Calculated properties

1. IrSi (space group Pnma), interstitial Br, another low site, Br next to 4 Ir and 5 Si, host Si/Ir displaced off the lattice sites, 1.07 Å from the nearest ideal Ir site: DFT-r2SCAN smallest ħω of the three localized Br modes in a rigid host lattice 17 meV, Br LVM energy (middle of 3 modes, fixed host) 20 meV, highest Br vibrational frequency ħω in the rigid-lattice approximation 24 meV
2. TiAl<sub>3</sub> (titanium trialuminide) (space group I4/mmm, tetragonal), Br bound to the Ti vacancy, Br with 3 Ti and 9 Al neighbors, one Al leaving its site to form the antisite Al_Ti: DFT-r2SCAN smallest ħω of the three localized Br modes in a rigid host lattice 19 meV, Br LVM energy (middle of 3 modes, fixed host) 20 meV, highest Br vibrational frequency ħω in the rigid-lattice approximation 21 meV